Ga<sub>4</sub>TeSe<sub>3</sub> (space group P6<sub>3</sub>mc) by r2SCAN+rVV10 -> lattice thermal conductivity in its best direction at 300 K by the Boltzmann equation in r2SCAN 17.88 W/(m K)